Calculated properties

1. oxygen adatom layer on the CoSi2(110) surface exposing both cobalt and silicon, supercell area of 1.21 nm²: rev-vdW-DF2 (remark: not checked against measurements; the surface itself rearranges; at best metastable in rev-vdW-DF2; may be far too high, as forms that rebuild the surface were set aside) adlayer formation energy per adsorbate at 17.3/nm², with gas-phase O2 as the reference state -3.39 eV